DFT results

crystal  space group  system  theory  remark  surface energy [J/m²]
Ca3SeC3  P-6m2  (11-20) surface, 4.0 Å film  r2SCAN meta-GGA  -  0.69
YZrAs (100)  No. 129  t_film = 6.1 Å  DFT (PBEsol)  -  1.57
MgCN₂ (magnesium carbodiimide)  No. 166  (112̄0) surface, t_film = 4.9 Å  BLYP  doubtful: it includes the strain energy of another functional's geometry  0.57
VMnFeAl (110)  No. 216  t_film = 8.0 Å  DFT (PBEsol)  doubtful  2.83
SrScAgTe3  P21/m  (010) surface, 8.5 Å film  r2SCAN meta-GGA  -  0.52
Ti₄SnN₂O (112̄0)  No. 187  t_film = 7.6 Å  HISS  doubtful: it includes the strain energy of another functional's geometry  1.73
CaMgY₂ (110)  No. 123  t_film = 10.6 Å  MACE-MPA-0 (machine-learned potential)  -  0.69
MoMnGaC  P-3m1  (11-20) surface, 7.4 Å film  r2SCAN+rVV10  doubtful: it includes the strain energy of another functional's geometry  2.41